Computed values

compound & symmetry & theory & remark & Nb₃W₃C₅–Ta₃W₃C₅ mixing energy (Cm endmembers as reference) [meV/atom] \\
\hline
TaNb₂W₃C₅ & Cm, no. 8 & GGA-PBE & doubtful: it includes the strain energy of another functional's geometry & -7.453 \\